Computed values

- hexagonal WMoTe₄ (P-6m2): r2SCAN+rVV10 CBM effective mass 0.46 mₑ
- trigonal YGaN₂ (P3m1): DFT (PBEsol) CBM effective mass 0.13 mₑ
- Sc₂SeTe₂, two-dimensional crystal, uniaxial strain of -1.2% in the sheet plane, transverse to the shortest primitive vector: GLLB-SC (remark: doubtful) CBM effective mass 0.47 mₑ
- monoclinic Ge₅HfN₈ (Pm): DFT (PBE) CBM effective mass 0.25 mₑ
- tetragonal zirconium titanate (P-4m2), at p = 5 GPa: DFT (PBEsol) (remark: doubtful) CBM effective mass 0.96 mₑ
- monoclinic AlGa₃PAs₃ (Cm), +1.6% equibiaxial strain in (010): r2SCAN meta-GGA CBM effective mass 0.09 mₑ
- rhombohedral Ni₃SO₆ (R3): DFT (PBEsol) (remark: not the ground state) CBM effective mass 3.49 mₑ
- tetragonal SnSiGe₂ (I-42d), -1.5% equibiaxial strain in (001): DFT (PBEsol) CBM effective mass 0.12 mₑ
- trigonal ZnCd₃Se₄ (P3m1), sheared by +1.5% between the [11-20] and [1-100] axes: DFT (PBE) CBM effective mass 0.06 mₑ
- monoclinic AlGa₂N₃ (Cm): DFT (PBE) CBM effective mass 0.21 mₑ
- trigonal Mo₄S₅Se₃ (P3m1), +1% equibiaxial strain in (0001): PBE+D3(BJ) CBM effective mass 0.62 mₑ
- rhombohedral Ga₃PO₇ (R3m), +1% equibiaxial strain in (0001): DFT (PBE) CBM effective mass 0.32 mₑ
- BaSrZrTiO6 (Pmmm): DFT (PBEsol) CBM effective mass 0.58 mₑ
- tetragonal CsKClI (P4/mmm): DFT (PBEsol) CBM effective mass 0.40 mₑ
- orthorhombic dicesium trisulfide (Cmc2₁): r2SCAN meta-GGA CBM effective mass 0.68 mₑ
- trigonal ScBN₂ (P3m1), at p = 5 GPa: revPBE (remark: doubtful) CBM effective mass 0.82 mₑ
- LaScTe3 (P3m1): LDA+SOC CBM effective mass 1.77 mₑ
- tetragonal PbMgO₂ (P4mm): vdW-DF-cx CBM effective mass 0.52 mₑ
- orthorhombic In₃PAs₂ (Imm2): r2SCAN meta-GGA CBM effective mass 0.03 mₑ
- monoclinic PbMnS₂ (C2/m): DFT (PBE) (remark: doubtful) CBM effective mass 0.29 mₑ
- Ge3Si5 (Cm), +2% uniaxial strain along [100]: DFT (PBEsol) CBM effective mass 0.28 mₑ
- rhombohedral TiZnBr₆ (R-3): DFT-LDA (remark: doubtful) CBM effective mass 1.37 mₑ
- trigonal MoWS₃Te (P3m1), -1.5% equibiaxial strain in (0001): PBE+D3(BJ) CBM effective mass 0.52 mₑ
- TiPtS4 (P2/m): LDA (VWN) (remark: doubtful) CBM effective mass 0.71 mₑ
- γ-silicon nitride: DFT (PBE) CBM effective mass 0.38 mₑ [lab value: Si3N4 (amorphous): electron mass = 0.5 m_e (film, approximate value)]
- Ba3ZrTi2O9 (P4/mmm), -1.2% biaxial strain in the (001) plane: WC CBM effective mass 0.60 mₑ
- rhombohedral Fe₂BiAlO₆ (R3): DFT (PBEsol) CBM effective mass 1.64 mₑ
- MnTiO3 (R3c), at 4 GPa: DFT (PBEsol) (remark: doubtful) CBM effective mass 1.92 mₑ
- oldhamite (calcium sulphide): DFT (PBE) CBM effective mass 0.43 mₑ
- rhombohedral sodium indate (R-3m), +1% [11-20] uniaxial strain: DFT (PBEsol) CBM effective mass 0.27 mₑ
- monoclinic Al₂B₃N₃P₂ (Cm), at p = 20 GPa: DFT (PBE) (remark: doubtful) CBM effective mass 0.59 mₑ
- tetragonal Sn₂LaNaO₆ (I-42m): r2SCAN meta-GGA CBM effective mass 0.33 mₑ